optB86b-vdW run on MoRh4 (I4/m), (110) surface, 12.8 Å film finished: electron work function = 4.8 eV
optPBE-vdW run on Bi₂LaSb₂ (Cmcm, No. 63), (110) face, t_film = 8.8 Å finished: electron work function = 3.8 eV
r²SCAN+rVV10 run on AlV₃Nb₂ (P6₃/mmc, No. 194), (101̄0) face, t_film = 12.7 Å finished: electron work function = 4.2 eV
PBEsol+D3(BJ)-ATM run on InPt₂U₂ (P4/mbm, No. 127), (100) face, t_film = 3.8 Å (remark: not the ground state) finished: electron work function = 3.6 eV